Task: estimate the ωB97X-D3(BJ) result for the reactant complex of the gas-phase protolysis TaH2Cp2F + HF → TaHCp2F2 + H2 (singlet).
Answer: hydrogen–hydrogen distance for the bond formed by the reaction 2.71 Å and H–H Mayer bond order (bond formed in the reaction) 0.00